Computed values

When [Pb(C2H7NO)(H2O)4]²⁺ in aqueous solution (distorted pentagonal pyramidal, singlet, ligand bound by 1 alcohol OH and 1 amine N, protonated at coordinated alcohol O; ligand, in any protonation state: ethanolamine) is calculated with ωB97M-V/SMD//B3LYP-D4 with no outer waters, the WBI(Pb–N_amine) is 0.40, the Wiberg bond order from Pb to the ligand's alcohol OH is 0.15, the Pb–Ow Wiberg bond index (min) is 0.16 and the max. WBI(Pb–OH2) is 0.20.